First-principles data

Crystal & System & Functional & Remark & Fermi contact hyperfine constant of ⁷⁵As [MHz] & b(⁷⁵As) (anisotropic hf term, A∥ = a + 2b) [MHz] \\
\hline
AsGa & B$_\text{Ga}$-Ga$_\text{As}$ complex, charge -1, spin 1/2, about Cs symmetry, nucleus: As with 4 Ga at 2.45 to 2.51 Å, 3.95 Å from the atom with the most spin, mean of 2 alike & HSE & the isotropic part lacks core polarization; in a test radical the isotropic part was over 25% off the all-electron value & 103 & 27.2 \\